* Na19Sm13Bi8O40 in P1: r²SCAN+rVV10 calculated density 6.54 g/cm3, decomposition energy (negative if stable) 37 meV atom⁻¹
* neodymium disulfide in Pnma: r²SCAN (remark: 4f levels left out) computed VBM–CBM gap 0.61 eV